Calculations on trigonal Co$_{3}$K$_{6}$Br$_{14}$ (P3) with r2SCAN+U+rVV10 yield an average QTAIM atomic volume of K of 21.4 Å³, an average QTAIM atomic volume of Co of 12.6 Å³ and an average QTAIM atomic volume of Br of 40.0 Å³. Calculations on orthorhombic ZnPtPdCa$_{2}$ (Imm2) with r2SCAN yield an average QTAIM atomic volume of Ca of 14.2 Å³, an average QTAIM atomic volume of Pd of 26.8 Å³, an average QTAIM atomic volume of Pt of 30.5 Å³ and an average QTAIM atomic volume of Zn of 19.4 Å³. With r2SCAN, we obtain for tetragonal Zn$_{4}$Pt$_{2}$Sc (P4$_{2}$/mnm) an average QTAIM atomic volume of Sc of 11.8 Å³, an average QTAIM atomic volume of Pt of 24.6 Å³ and an average QTAIM atomic volume of Zn of 12.6 Å³. With r2SCAN+U, we obtain for trigonal FeBiSbO$_{6}$ (P312) an average QTAIM atomic volume of Bi of 16.1 Å³, an average QTAIM atomic volume of Fe of 7.3 Å³, an average QTAIM atomic volume of Sb of 9.0 Å³ and an average QTAIM atomic volume of O of 13.4 Å³. Calculations on orthorhombic HgNaCsSe$_{2}$ (Cmme) with r2SCAN+rVV10 yield an average QTAIM atomic volume of Cs of 39.6 Å³, an average QTAIM atomic volume of Na of 10.0 Å³, an average QTAIM atomic volume of Hg of 29.6 Å³ and an average QTAIM atomic volume of Se of 41.4 Å³. With r2SCAN+U, we obtain for monoclinic Fr$_{2}$CrCl$_{5}$·4H$_{2}$O (C2/c) an average QTAIM atomic volume of Fr of 43.5 Å³, an average QTAIM atomic volume of Cr of 8.2 Å³, an average QTAIM atomic volume of O of 17.1 Å³, an average QTAIM atomic volume of H of 2.0 Å³ and an average QTAIM atomic volume of Cl of 34.8 Å³. With r2SCAN+U+rVV10, we obtain for monoclinic Fe$_{2}$FrCl$_{6}$ (C2) an average QTAIM atomic volume of Fr of 43.9 Å³, an average QTAIM atomic volume of Fe of 12.5 Å³ and an average QTAIM atomic volume of Cl of 33.8 Å³. Calculations on Y2MgRh3 (P-3m1) with r2SCAN yield an average QTAIM atomic volume of Y of 13.9 Å³, an average QTAIM atomic volume of Mg of 5.9 Å³ and an average QTAIM atomic volume of Rh of 25.3 Å³. Calculations on triclinic FeV$_{3}$Sb$_{2}$P$_{6}$O$_{24}$ (P1) with r2SCAN+U yield an average QTAIM atomic volume of Fe of 7.7 Å³, an average QTAIM atomic volume of V of 8.0 Å³, an average QTAIM atomic volume of Sb of 20.1 Å³, an average QTAIM atomic volume of P of 2.8 Å³ and an average QTAIM atomic volume of O of 15.7 Å³. With r2SCAN, we obtain for monoclinic Pd$_{7}$Ti$_{3}$ (C2/m) an average QTAIM atomic volume of Ti of 9.8 Å³ and an average QTAIM atomic volume of Pd of 17.1 Å³. With r2SCAN, we obtain for rhombohedral Rb$_{6}$PoO$_{6}$ (R-3) an average QTAIM atomic volume of Rb of 26.5 Å³, an average QTAIM atomic volume of Po of 12.7 Å³ and an average QTAIM atomic volume of O of 17.1 Å³. Calculations on rhombohedral Pd$_{6}$IrBa$_{12}$ (R-3) with r2SCAN yield an average QTAIM atomic volume of Ba of 36.1 Å³, an average QTAIM atomic volume of Ir of 44.6 Å³ and an average QTAIM atomic volume of Pd of 47.5 Å³. With r2SCAN, we obtain for ScMg2Pd2Zn (Pmc21) an average QTAIM atomic volume of Sc of 11.7 Å³, an average QTAIM atomic volume of Mg of 6.8 Å³, an average QTAIM atomic volume of Pd of 32.0 Å³ and an average QTAIM atomic volume of Zn of 17.5 Å³. With r2SCAN, we obtain for tetragonal AlIr$_{2}$TiCa (I-4m2) an average QTAIM atomic volume of Ca of 13.2 Å³, an average QTAIM atomic volume of Ti of 10.6 Å³, an average QTAIM atomic volume of Ir of 31.2 Å³ and an average QTAIM atomic volume of Al of 6.8 Å³. Calculations on orthorhombic CuHoCaS$_{3}$ (Cmcm) with r2SCAN yield an average QTAIM atomic volume of Ca of 13.8 Å³, an average QTAIM atomic volume of Ho of 14.7 Å³, an average QTAIM atomic volume of Cu of 12.9 Å³ and an average QTAIM atomic volume of S of 27.0 Å³. Calculations on hexagonal Bi$_{2}$Ge$_{3}$O$_{9}$ (P6$_{3}$/m) with r2SCAN yield an average QTAIM atomic volume of Bi of 19.6 Å³, an average QTAIM atomic volume of Ge of 8.0 Å³ and an average QTAIM atomic volume of O of 15.9 Å³.